DFT results

amorphous InGaZnO4 (cooled at 270 K/ps), Ga atom (bonded to 4 O; 2.97 Å from the defect) at interstitial H (charge -1; as H on metal; nearest metals Ga at 1.6 Å, Ga at 2.3 Å, In at 2.5 Å, Ga at 3.0 Å and Ga at 3.2 Å)
functional: r²SCAN
remark: not checked against measurements; a learned potential made the glass; usually not the lowest form at this charge; without the cell's charged background, about 0.2 eV higher per unit of positive charge; with the core hole its sign may differ
Ga 1s XPS binding energy shift (initial-state approximation) referenced to the mean of all Ga sites in the defect-free film: 0.74 eV
Ga 1s binding energy shift without final-state effects, relative to the same atom in the absence of the defect: 0.08 eV